{"compound": "Sc-substituted polar orthorhombic Hf0.5Zr0.5O2 with Sc on 6.25% of cation sites and 1.56% of the O sites vacant to compensate it", "system": "(111) film at -1% biaxial strain, one quasi-random Hf15Zr15Sc2O63 cell, single domain, axis 1 the long one and 3 along the polarization as counted from fluorite", "method": "DFT (LDA)", "remark": "not checked against measurements", "substrate-clamped piezoelectric constant d33,f in the out-of-plane direction [pm/V]": -1.76}
{"compound": "polar orthorhombic (Pca21) Hf0.5Zr0.5O2 with Ce on 6.25% of the cation sites", "system": "(001) film at 0% biaxial strain, one quasi-random Hf15Zr15Ce2O64 cell, single domain, axis 1 the long one and 3 along the polarization as counted from fluorite", "method": "DFT (PBEsol)", "remark": "not checked against measurements", "substrate-clamped piezoelectric constant d33,f in the out-of-plane direction [pm/V]": -4.13}
{"compound": "cation-codoped polar orthorhombic HfO2 containing La (6.25% of cation sites) and Ta (6.25% of cation sites)", "system": "(001) film at +2% biaxial strain, one quasi-random Hf28La2Ta2O64 cell, single domain, axis 1 the long one and 3 along the polarization as counted from fluorite", "method": "DFT (LDA)", "remark": "not checked against measurements", "substrate-clamped piezoelectric constant d33,f in the out-of-plane direction [pm/V]": -6.53}
{"compound": "La-substituted wurtzite GaN (16.7% cation-site substitution)", "system": "(0001) film at +2% biaxial strain, one quasi-random Ga40La8N48 cell, single domain", "method": "DFT (r2SCAN)", "remark": "the same calculation in r2SCAN+rVV10 missed its lab check", "substrate-clamped piezoelectric constant d33,f in the out-of-plane direction [pm/V]": 4.12}